Simulation summary

water-induced V–O bond scission in aqueous VO(OH)₂-OVO(OH)₂ (a molecular model of V₂O₅), 3 further explicit waters, in pure water, hydrolysis; ωB97M-V/SMD//B3LYP-D4 (remark: this method missed its lab check; the change with temperature is unreliable; the metal has fewer neighbors than in many solids, so may react far more easily than its film; the metal may hold too few waters; ωB97M-V's barriers on metals are below measured ones; forms with a further bridge, which can be much lower, were left out); Δ‡G at 80 °C (greatest increase from the reactants or any preceding local minimum) 55.9 kJ mol⁻¹; log10 k (Eyring, per bond, k in s⁻¹, 80 °C, pure water) 4.6; Δ‡G at 160 °C (greatest increase from the reactants or any preceding local minimum) 71.9 kJ mol⁻¹; log10 k (Eyring, per bond, k in s⁻¹, 160 °C, pure water) 4.3
monoclinic HfO2 in P21/c, In on Hf's site next to N on O's site, charge +1, spin 1/2, on the O site with 3 Hf at a mean 2.08 Å, about C1 symmetry, nucleus: Hf with 7 O at 2.05 to 2.27 Å, 3.08 Å from the atom with the most spin; PBEsol on HSE06 geometries (remark: the isotropic part lacks core polarization); Hf-177 isotropic HFCC 19.1 MHz; dipolar ¹⁷⁷Hf hyperfine coupling constant T (A∥ = a_iso + 2T) 1.84 MHz